With optB88-vdW//rev-vdW-DF2, we obtain for the Rh(C2H4)2(acetylacetonato) complex on Rh(111) pre-dosed with 10.2 H per nm² (1.57 nm² cell, acac: acetylacetonate) (remark: the same calculation in rev-vdW-DF2 missed its lab check on clean surfaces; it may split as it lands) an E_ads − E_ads(clean surface), positive if weaker of 0.31 eV. Calculations on CO adsorbed on Mo(110) precovered with 2.3 acac per nm² (1.75 nm² cell, acac: acetylacetonate) with rev-vdW-DF2 (remark: this method missed its lab check on clean surfaces; the layer has a lower arrangement that the search missed; the clean surface's cell may differ in width) yield an E_ads − E_ads(clean surface), positive if weaker of -0.04 eV. Calculations on CH3O on the hfac-covered Ru(0001) surface (1.3 hfac nm⁻²) (1.59 nm² cell, hfac: hexafluoroacetylacetonate) with r2SCAN+rVV10//rev-vdW-DF2 (remark: the same calculation in rev-vdW-DF2 missed its lab check on clean surfaces; the clean surface's cell may differ in width) yield an E_ads − E_ads(clean surface), positive if weaker of -0.15 eV.